Simulation summary

cubic GeNiTi (F-43m, No. 216), keeping the TiNiSn lattice by SevenNet-0+D3(BJ) (machine-learned potential) => K<sub>0</sub> 77 GPa
trigonal ordered Sn<sub>0.25</sub>Ge<sub>0.375</sub>Si<sub>0.375</sub> (P3m1, No. 156) by MACE-MPA-0 (machine-learned potential) => K<sub>0</sub> 64 GPa
TiSF2 (P4/mmm), on the lattice of HfSF2 by PBEsol => K<sub>0</sub> 43 GPa
hexagonal Ag<sub>2</sub>AuIn (P-6m2, No. 187) by MACE-MPA-0 (machine-learned potential) => K<sub>0</sub> 73 GPa
rock-salt HfN by optB88-vdW => K<sub>0</sub> 276 GPa [observed: bulk modulus 306 GPa (rock salt)]
ScAu2CrO4 (P-3m1) by MACE-MPA-0 (machine-learned potential) => K<sub>0</sub> 129 GPa
monoclinic Ag<sub>3</sub>In<sub>3</sub>Ni<sub>4</sub> (P2/m, No. 10) by MACE-MPA-0 (machine-learned potential) => K<sub>0</sub> 87 GPa
InAlAs2 (P3m1) by PBE => K<sub>0</sub> 57 GPa
Zn3O4 (Fd-3m) by PBEsol => K<sub>0</sub> 167 GPa
trigonal ordered Sc<sub>0.5</sub>In<sub>0.5</sub>N (P-3m1, No. 164) by PBEsol => K<sub>0</sub> 196 GPa
tetragonal BeO<sub>4</sub>Te (I-4, No. 82) by PBEsol => K<sub>0</sub> 22 GPa
rock-salt FLi by PBE => K<sub>0</sub> 64 GPa [observed: bulk modulus 66.5 GPa (powder, equation-of-state fit, energy-dispersive X-ray diffraction)]
LaYGa2O6 (P4/mmm) by PBEsol => K<sub>0</sub> 198 GPa
trigonal As<sub>2</sub>CaMg<sub>2</sub> (P-3m1, No. 164) by r²SCAN => K<sub>0</sub> 55 GPa
tetragonal MoN<sub>2</sub>Ti (P4/mmm, No. 123) by PBEsol => K<sub>0</sub> 332 GPa
cubic NbO<sub>3</sub>Pb (Pm-3m, No. 221), keeping the BaNbO<sub>3</sub> lattice by PET-OMAD-S (machine-learned potential) => K<sub>0</sub> 172 GPa